DFT results

- Ge, Cr on a lattice site, at the measured lattice, charge 0, spin 1, about Td symmetry, nucleus: Ge with 3 Ge at 2.45 Å and 1 Cr at 2.48 Å, 2.48 Å from the atom with the most spin, mean of 4 alike: DD-PBE0 on HSE06 geometries (remark: may be spin-contaminated; the isotropic part lacks core polarization) isotropic hyperfine coupling A_iso of the ⁷³Ge nucleus 28.1 MHz, ⁷³Ge anisotropic hf coupling A_aniso (A∥ = A_iso + 2A_aniso) 3.42 MHz